First-principles data

Q: What does DFT-r2SCAN give for the (11-20) surface of SmPd2Pb [P63/mmc]?
A: The surface energy γ is 1.1 J m⁻².

Task: estimate the DFT-r2SCAN result for the (114) face of TiSi [I4₁/amd, tetragonal].
Answer: surface energy γ 1.8 J m⁻²

Task: estimate the DFT-r2SCAN result for the (100) face of Hf₃Pt₂CuInSn₂ [Imm2, orthorhombic].
Answer: surface energy γ 1.9 J m⁻²

Q: What does DFT-r2SCAN give for the (100) face of Cs₂NaGdHF₅ [I4mm, tetragonal]?
A: The surface energy γ is 0.4 J m⁻².

Q: What does DFT-r2SCAN give for the (10-10) face of Ni₆Ge₂Si [P-62m, hexagonal] (no spin)?
A: The surface energy γ is 1.9 J m⁻².

Q: What does DFT-r2SCAN give for the (10-11) face of CaPb₃Ru₄O₁₄ [R-3m, rhombohedral]?
A: The surface energy γ is 0.9 J m⁻².

Q: What does DFT-r2SCAN give for the (010) surface of YBiTeO6 [P212121]?
A: The surface energy γ is 0.7 J m⁻².

Task: estimate the r2SCAN+rVV10 result for the (110) face of SnP₂N₄ [Pna2₁, orthorhombic].
Answer: surface energy γ 1.2 J m⁻²

Q: What does DFT-r2SCAN give for the (010) face of Ta₃₅MoN₁₈ [Cm, monoclinic]?
A: The surface energy γ is 3.0 J m⁻².

Q: What does DFT-r2SCAN give for the (101) face of Na₂BeSiSe₄ [C2/c, monoclinic]?
A: The surface energy γ is 0.2 J m⁻².

Q: What does DFT-r2SCAN give for the (10-12) face of Ba₃GaN₃ [P6₃/m, hexagonal]?
A: The surface energy γ is 0.5 J m⁻².

Q: What does DFT-r2SCAN give for the (01-18) face of TlBa₄InTa₂O₁₂ [R-3, rhombohedral]?
A: The surface energy γ is 1.2 J m⁻².